Calculated properties

Task: estimate the PBEsol on HSE06 geometries result for calcium replacing zirconium paired with tantalum replacing zirconium in m-zirconium oxide (charge -2, spin 1/2, about C1 symmetry, nucleus: Zr with 7 O at 2.07 to 2.27 Å, 3.46 Å from the atom with the most spin) (remark: hardly checked against measurements for such a metal; the isotropic part lacks core polarization).
Answer: ⁹¹Zr dipolar hyperfine term T (A∥ = a$_{iso}$ + 2T) -1.10 MHz

Q: What does DD-PBE0 on HSE06 geometries give for nitrogen replacing oxygen paired with scandium replacing hafnium in ordered Hf$_{0.5}$Zr$_{0.5}$O$_{2}$ (space group Pc) (polar orthorhombic phase, Hf and Zr in alternate (001) planes, charge +3, spin 1/2, on the O site with 2 Hf and 1 Zr at a mean 2.11 Å, about C1 symmetry, nucleus: Zr with 7 O at 2.09 to 2.31 Å, 3.06 Å from the atom with the most spin) (remark: the isotropic part lacks core polarization)?
A: The ⁹¹Zr dipolar hyperfine term T (A∥ = a$_{iso}$ + 2T) is -3.49 MHz.